Calculated properties

HSE06 predicts that Pt on the In site in cubic InP (F$\bar{4}$3m) has a distance from the Pt atom to its nearest neighbour, P (charge +1) of 2.32 Å, a displacement of the Pt atom from the lattice site (charge +1) of 0.17 Å, a distance from the Pt atom to its nearest neighbour, P (charge 0) of 2.34 Å, a displacement of the Pt atom from the lattice site (charge 0) of 0.12 Å, a distance from the Pt atom to its nearest neighbour, P (charge -1) of 2.32 Å and a displacement of the Pt atom from the lattice site (charge -1) of 0.03 Å.